Calculated properties

Sc2ZnAl (P4/mmm, No. 123), (110) plane strained biaxially by +3%, remaining dimensions unchanged | AM05 | DOS within ~0.2 eV of EF: 0.688 states/eV per atom | mean carrier speed at the Fermi energy: 3.404 10⁵ m/s
CaLaAgCu (F-43m, No. 216) | LDA | atomic volume: 22.7 Å³/atom
In3AlPAs3 (Cm) | HSE06 | calculated min. direct gap: 1.040 eV
Ti4Si3GeSe4 (I-42m) | PBEsol | single-crystal elastic constant C44: 93.22 GPa | Poisson's ratio (Hill): 0.210 | vL (polycrystal): 6.431 km/s | polycrystalline transverse sound velocity: 3.896 km/s | elastic-constant Debye temperature TD: 509.5 K
LaNi3ZnAl (P2/m, No. 10) | PBEsol | vL (polycrystal): 5.005 km/s | polycrystalline transverse sound velocity: 2.538 km/s | elastic-constant Debye temperature TD: 342.0 K
YTiP2 (R-3m, No. 166) | r²SCAN+SOC | DOS within ~0.2 eV of EF: 0.538 states/eV per atom | mean carrier speed at the Fermi energy: 4.230 10⁵ m/s
Ga2SiGeTe2 (Cm, No. 8) | HSE06 (remark: doubtful: it includes the strain energy of another functional's geometry) | excess enthalpy over a mechanical mixture of R-3m GaGeTe and R-3m GaSiTe: 2.088 meV/atom
Ir2ZnGe (Fm-3m, No. 225) | HSE06 | calculated electronic band gap: 0.00 eV